gas-phase dissociative electron attachment e⁻ + TeCl(NEt2) → TeCl + NEt2⁻
functional: ωB97M-V//ωB97X-D3(BJ)
remark: not checked against measurements
0 K thermochemical threshold energy: 1.24 eV

bare Rh(111), ordered monolayer of the phosphonic acid C10H6F17O3P (R-PO(OH)2 → RPO3* + H2, R = 1H,1H,2H,2H-perfluorodecyl), 2.3 molecules per nm², 1 per cell
functional: rev-vdW-DF2
remark: not checked against measurements
monolayer formation energy per molecule from the uncoated substrate and the vapor (negative values favorable): -1.38 eV
grafting energy per unit area from the vapour onto the ungrafted surface (negative = favourable): -3.2 eV/nm²
substrate workfunction (WF) before SAM deposition: 5.46 eV

2H-MoS2 (P63/mmc) with Cl on 1.56% of the S sites (5.8×10²⁰ cm⁻³), bulk layered crystal, periodic array of neutral dopants, at the undoped r2SCAN+rVV10 lattice, site symmetry m, no spin-orbit coupling
functional: LAK on r2SCAN+rVV10 geometries
remark: not checked against measurements; another form is close in energy, and other methods may prefer it
Cl character at the bottom of the conduction band: 1.6 %
spin splitting at the bottom of the conduction band (E_minority − E_majority): 0.002 eV

wet-etch step in which aqueous NH2O⁻ breaks the Si-H bond of the silicon model cluster SiH2(SiH3)-H, with 3 extra explicit water molecules and 1 M etchant, via an associative route
functional: ωB97M-V/SMD//B3LYP-D4
remark: this method missed its lab check
ΔE_elec of the reactant complex vs. separated reactants: -33.1 kJ mol⁻¹
electronic energy of the first saddle point (Si–O bond formation) measured from the separated reactants: -12.9 kJ mol⁻¹
relative electronic energy of the adduct intermediate (separated reactants set to zero): -47.8 kJ mol⁻¹
Eel(TS2, Si–H breaking and H transfer) − Eel(separated reactants): 18.9 kJ mol⁻¹
electronic energy change from the isolated reactants to the product complex: -93.3 kJ mol⁻¹